{"formula": "GaN", "case": "Li(Ga)-Si(Ga), charge -1, Cs symmetry, local vibrational mode: the 3rd highest of 5 found about its light atoms", "xc": "r2SCAN meta-GGA", "remark": "further local modes may be missing; may lie within the host's longitudinal optical band", "harmonic vibrational frequency [cm-1]": 759, "harmonic LVM frequency ω with ³⁰Si instead of ²⁸Si as the defect Si atom [cm-1]": 755}
{"formula": "gaseous RhOI2⁻", "case": "triplet, anion of: diiodooxorhodium", "xc": "ωB97X-D3(BJ)", "harmonic frequency ω_1 (of 6 modes, lowest first) [cm-1]": 53, "harmonic frequency ω_2 (of 6 modes, lowest first) [cm-1]": 82, "harmonic frequency ω_3 (of 6 modes, lowest first) [cm-1]": 101, "harmonic frequency ω_4 (of 6 modes, lowest first) [cm-1]": 150, "harmonic frequency ω_5 (of 6 modes, lowest first) [cm-1]": 236, "harmonic frequency ω_6 (of 6 modes, lowest first) [cm-1]": 973}
{"formula": "Ge(100)-(2×1), with one OH and one H on each dimer, and every OH on the same side of the row", "case": "band of the bend of GeH bonded to three Ge (2 modes per cell) at the reacting site after the step O-H* + MoO2Cl2 → O-MoO2Cl* + HCl, 1.3 nm² cell", "xc": "rev-vdW-DF2", "remark": "the product may have lower forms", "intensity-weighted band center in the harmonic approximation [cm-1]": 521}
{"formula": "β-Si₃N₄(0001) (NH₂: 6.0 nm⁻², NH: 6.0 nm⁻²)", "case": "band of the N-H stretch of weakly hydrogen-bonded NH bonded to two Si (one mode per cell) at the reacting site after the step N-H* + SiH3(NiPr2) → N-SiH3* + HNiPr2, A_cell = 1.5 nm²", "xc": "rev-vdW-DF2", "remark": "such values missed their lab check in r2SCAN+rVV10; the product may have lower forms", "harmonic frequency [cm-1]": 3327}
{"formula": "hydroxylated α-cristobalite SiO₂(101) (single silanols, 4.9 OH/nm²)", "case": "band of the O-H stretch of hydrogen-bonded OH bonded to Si (one mode per cell) at the reacting site after the step O-HfCl3* + H2O → O-HfCl2(OH)* + HCl (earlier: HfCl4 binds at O-H and loses Cl as HCl), A_cell = 1.6 nm²", "xc": "DFT (PBEsol)", "remark": "such values missed their lab check in r2SCAN+rVV10; the product may have lower forms", "harmonic frequency [cm-1]": 3144}
{"formula": "a-Al₂O₃ terminated by OH at an areal density of 7.2 nm⁻²", "case": "band of the O-H stretch of OH bonded to two Al (the 3rd highest in wavenumber of 3 such; one mode per cell), A_cell = 1.1 nm²", "xc": "DFT (PBEsol)", "remark": "such values missed their lab check in r2SCAN+rVV10; one small patch, and a learned potential made the glass", "harmonic frequency [cm-1]": 3331}
{"formula": "4H-SiC", "sg": "P6₃mc", "case": "Be(Si)-Hᵢ, 4H polytype, charge -1, nearly C3v symmetry, local vibrational mode: the highest of 4, mainly a stretch of C-H", "xc": "RPBE at r2SCAN's lattice", "remark": "rough, as the stretch pulls hard on its neighbours", "harmonic vibrational frequency [cm-1]": 3268}
{"formula": "gaseous SO2F⁺", "case": "singlet, cation of: fluorodioxosulfur", "xc": "ωB97X-D3(BJ)", "harmonic frequency ω_1 (of 6 modes, lowest first) [cm-1]": 449, "harmonic frequency ω_2 (of 6 modes, lowest first) [cm-1]": 473, "harmonic frequency ω_3 (of 6 modes, lowest first) [cm-1]": 482, "harmonic frequency ω_4 (of 6 modes, lowest first) [cm-1]": 972, "harmonic frequency ω_5 (of 6 modes, lowest first) [cm-1]": 1315, "harmonic frequency ω_6 (of 6 modes, lowest first) [cm-1]": 1621}
{"formula": "clean Si0.75Ge0.25(001)-2×1", "case": "band of the symmetric stretch of H bonded to two Si (one mode per cell) at the reacting site after the step Si2H6(g) → Si2H5* + H* (at the two atoms of one dimer (bare Si and bare Si)), A_cell = 2.4 nm²", "xc": "r2SCAN+rVV10", "remark": "the product may have lower forms", "harmonic frequency [cm-1]": 1002, "vibrational wavenumber in the harmonic approximation with hydrogen exchanged for deuterium [cm-1]": 719}
{"formula": "bare Si(001)-2×1", "case": "band of the Si-H stretch of SiH bonded to C and two Si (one mode per cell) at the reacting site after the step SiH2Cl2(g) → SiHCl2* + H* (at the two atoms of one dimer (bare Si and bare C)), A_cell = 2.4 nm²", "xc": "DFT (PBEsol)", "remark": "the product may have lower forms", "harmonic frequency [cm-1]": 2098}
{"formula": "gaseous AlOI⁻", "case": "doublet, anion of: iodooxoaluminium", "xc": "ωB97X-D3(BJ)", "harmonic frequency ω_1 (of 3 modes, lowest first) [cm-1]": 144, "harmonic frequency ω_2 (of 3 modes, lowest first) [cm-1]": 275, "harmonic frequency ω_3 (of 3 modes, lowest first) [cm-1]": 996}
{"formula": "gaseous VO2F", "case": "name: fluorodioxovanadium", "xc": "ωB97X-D3(BJ)", "harmonic frequency ω_1 (of 6 modes, lowest first) [cm-1]": 118, "harmonic frequency ω_2 (of 6 modes, lowest first) [cm-1]": 250, "harmonic frequency ω_3 (of 6 modes, lowest first) [cm-1]": 384, "harmonic frequency ω_4 (of 6 modes, lowest first) [cm-1]": 743, "harmonic frequency ω_5 (of 6 modes, lowest first) [cm-1]": 1125, "harmonic frequency ω_6 (of 6 modes, lowest first) [cm-1]": 1137}
{"formula": "gaseous Cu(OH)⁻", "case": "doublet, anion of: hydroxocopper", "xc": "ωB97X-D3(BJ)", "harmonic frequency ω_1 (of 3 modes, lowest first) [cm-1]": 482, "harmonic frequency ω_2 (of 3 modes, lowest first) [cm-1]": 624, "harmonic frequency ω_3 (of 3 modes, lowest first) [cm-1]": 3849}
{"formula": "gaseous Ni(N2)⁻", "case": "doublet, in loosely held pieces, anion of: (dinitrogen)nickel", "xc": "ωB97X-D3(BJ)", "harmonic frequency ω_1 (of 3 modes, lowest first) [cm-1]": 22, "harmonic frequency ω_2 (of 3 modes, lowest first) [cm-1]": 67, "harmonic frequency ω_3 (of 3 modes, lowest first) [cm-1]": 2495}
{"formula": "hydroxylated m-HfO₂(1̄11) (2.3 terminal OH and 2.3 μ-OH per nm²)", "case": "band of the bend of OH bonded to two Hf (the 2nd highest in wavenumber of 3 such; one mode per cell) at the reacting site after the step OH* + EtSH → SEt* + H2O, A_cell = 1.3 nm²", "xc": "rev-vdW-DF2", "remark": "such values missed their lab check in r2SCAN+rVV10; the product may have lower forms", "harmonic frequency [cm-1]": 856}
{"formula": "monoclinic ZrO2", "sg": "P21/c", "case": "Sr on Zr's site next to interstitial H, charge -1, C1 symmetry, local vibrational mode: the highest of 2, mainly a stretch of O-H", "xc": "RPBE at r2SCAN's lattice", "remark": "the structure may be metastable in r2SCAN; rough, as the stretch pulls hard on its neighbours", "harmonic vibrational frequency [cm-1]": 3290}